Formula  Space group  System  Method  Remark  Result
Ag$_2$Au$_6$Zn$_3$  C2/m, monoclinic  substitutional Mg impurity at the Ag site, 1 in 6  r²SCAN  -  substitution energy E$_{sub}$ -1.08 eV
CdS$_3$SeZn$_3$  Pma2, orthorhombic  neutral Zn vacancy (next to 2 S and 2 Se), 32-atom cell, from the pure elements  SevenNet-0 (machine-learned potential)  -  formation energy 2.67 eV
Tl2CSe2S  Cc  -  PET-OMat-S (machine-learned potential)  doubtful: it relaxed to a cell whose proportions differ from the given one's by over 8%  highest Gamma-point phonon wavenumber of the calculated cell 897.8 cm^-1
Ga5AlN5As  P3  -  PBEsol  -  bulk elastic modulus 157 GPa
ordered SnSe$_{0.25}$Te$_{0.75}$  P2/c, monoclinic  substitutional As impurity at the Se site, 1 in 4  LAK  doubtful: it includes the strain energy of another functional's geometry  substitution energy E$_{sub}$ -0.05 eV
AsMnOSc  P4/nmm, tetragonal  substitutional Hf impurity at the Sc site, 1 in 8  AM05  doubtful: it includes the strain energy of another functional's geometry  substitution energy E$_{sub}$ 0.52 eV
AgAu$_2$CoIn  P3m1, trigonal  -  PET-OMat-S (machine-learned potential)  -  formation energy from the elements 0.12 eV per atom
BaCaAu2  P4/mmm  -  MACE-MPA-0 (machine-learned potential)  -  lowest zone-center optical phonon frequency (negative if imaginary) 47.46 cm^-1
Sb$_2$Se$_3$Sn$_6$Te  P$\bar{1}$, triclinic  substitutional Cl impurity at the Se site (site 2 of 2), 1 in 9  OFR2  doubtful: the cells may differ in a second way, such as a distortion that only some of them made, so their differences needn't come from the stated change  DOS near E$_F$ (about ±0.4 eV) 0.373 states/eV per atom
Ba$_2$LaO$_6$Ta  R$\bar{3}$, rhombohedral  substitutional Eu impurity at the La site, 1 in 4  HSE06  -  computed HOMO-LUMO gap 3.647 eV; net spin magnetisation per cell 6 μ_B; maximum site-projected spin moment 5.879 μ_B
Hf3Zr2S2Se8  Cm  sheet, 2 layers  rVV10  -  CBM depth below vacuum 5.22 eV
MgPtSc  Pnma, orthorhombic  -  PET-MAD-S 1.6 (machine-learned potential)  -  lowest zone-center optical phonon frequency (negative if imaginary) 44.89 cm^-1
Ba$_5$P$_2$Sb  Fmmm, orthorhombic  -  r2SCAN+SOC  -  DOS near E$_F$ (about ±0.4 eV) 0.523 states/eV per atom
Al$_3$InIr$_4$Rh$_4$Zn$_4$  P$\bar{4}$2m, tetragonal  -  PBEsol  -  arithmetic mean of the Voigt and Reuss shear moduli 105.4 GPa; VRH Young's modulus 272.3 GPa; highest Gamma-point phonon wavenumber of the calculated cell 352.4 cm^-1; IrRhZnAl–IrRhZnIn mixing energy (P$\bar{4}$3m endmembers as reference) 16.39 meV/atom; ν$_{VRH}$ 0.292; longitudinal sound velocity v$_l$ (polycrystalline) 5.368 km s⁻¹
Cd$_2$S$_2$SeZn  Cm, monoclinic  -  BEEF-vdW  -  computed largest gap near E$_F$ 0.965 eV; computed HOMO-LUMO gap 0.965 eV
orthorhombic Sr2Ca2SiGe  Imma  -  r²SCAN  -  bulk elastic modulus 34 GPa
Al$_5$CoSc$_3$  Amm2, orthorhombic  substitutional Ir impurity at the Co site, 1 in 4  AM05  -  DOS near E$_F$ (about ±0.4 eV) 0.540 states/eV per atom
Ti3CuGa3  C2/m  (001) surface, 13.4 Å film  PET-OMat-S (machine-learned potential)  -  surface formation energy 1.55 J/m²
La4Co2Sn5  C2/m  -  r²SCAN  -  ρ 7.347 g/cm³; mean NN distance 2.835 Å; a-axis length 14.22 Å; b 4.632 Å; unit cell dimension c 11.06 Å; interaxial angle β in the conventional cell 128.1 degrees
CuMo$_4$NbPt$_2$  P$\bar{4}$m2, tetragonal  substitutional Ag impurity at the Cu site, 1 in 4  r2SCAN+rVV10  -  DOS near E$_F$ (about ±0.4 eV) 0.730 states/eV per atom
CaO$_4$Ru  I4$_1$/amd, tetragonal  substitutional Os impurity at the Ru site, 1 in 8  PBEsol  -  net spin magnetisation per cell 0.000 μ_B; maximum site-projected spin moment 0.802 μ_B
Ge$_2$Si$_2$Ti$_5$W(010) surface  Cmmm, orthorhombic  8.7 Å film  PET-OMat-S (machine-learned potential)  -  surface formation energy 1.17 J/m²
N$_4$ZnZr$_8$  P$\bar{1}$, triclinic  neutral Zn self-interstitial, 26-atom cell  r²SCAN  -  DOS near E$_F$ (about ±0.4 eV) 0.447 states/eV per atom
Mo$_3$Ti  Immm, orthorhombic  -  PET-OMAD-S (machine-learned potential)  -  formation energy from the elements -0.15 eV per atom
WMoS3Te  Cm  sheet, 1 layer  r2SCAN+D3(BJ)  -  formation energy from the elements -0.71 eV per atom
Ag$_5$Al  -  (10$\bar{1}$0) thin film, about 9 Å thick ({11-20} on the underlying hexagonal axes), with Li for the outermost Ag  vdW-DF-C09  -  computed band gap E$_g$ 0.00 eV
BaCa$_4$Sr$_2$(11$\bar{2}$0) surface  P3m1, trigonal  4.0 Å film  HSE06  doubtful: it includes the strain energy of another functional's geometry  surface formation energy 0.41 J/m²
Cu$_3$Ge$_2$Sr(110) surface  C2/m, monoclinic  7.8 Å film  PBEsol  -  DOS near E$_F$ (about ±0.2 eV) 0.516 states/eV per atom
Au$_3$In$_8$Pd$_2$(010) surface  Cmmm, orthorhombic  13.0 Å film  LDA  doubtful  DOS near E$_F$ (about ±0.2 eV) 0.393 states/eV per atom
SnTe$_8$Ti$_4$  R$\bar{3}$m, rhombohedral  neutral Ti vacancy (site 2 of 2), 26-atom cell  HISS  doubtful: the moment doesn't fit the electron count, so bands are partly filled on this k-mesh  computed HOMO-LUMO gap 0.000 eV; net spin magnetisation per cell 1.5 μ_B; maximum site-projected spin moment 0.953 μ_B
La2YO3  P-3m1  neutral Y-on-La antisite, 24-atom cell  vdW-DF-cx  -  DOS near E$_F$ (about ±0.4 eV) 0.410 states/eV per atom
BaCoO2  P3121  -  r²SCAN  -  net magnetization 0.75 Bohr magnetons per atom